Task: estimate the PET-MAD-S 1.6 (machine-learned potential) result for TaNbAsN [No. 8].
Answer: formation energy -0.81 eV per atom

Q: What does SevenNet-0 (machine-learned potential) give for Cs2BaCdAs2 [No. 107] (remark: doubtful: it relaxed to a cell whose proportions differ from the given one's by over 8%)?
A: The formation energy is -0.58 eV per atom.

Task: estimate the RPA@r2SCAN result for Sr2PI [No. 166].
Answer: formation energy -1.72 eV per atom

Q: What does rVV10 give for NpRh2Ge2 [I4/mmm]?
A: The formation energy is -0.57 eV per atom.

Q: What does RPA@r2SCAN give for Ca3AsClBr2 [No. 123]?
A: The formation energy is -2.13 eV per atom.

Task: estimate the PBEsol result for NbRu2Ni3Al4 [P4mm].
Answer: formation energy -0.58 eV per atom

Q: What does PBEsol give for RbK2Ag3C6 [No. 12]?
A: The formation energy is 0.43 eV per atom.

Task: estimate the PET-OMat-S (machine-learned potential) result for Ti2ZrC [No. 194].
Answer: formation energy -0.46 eV per atom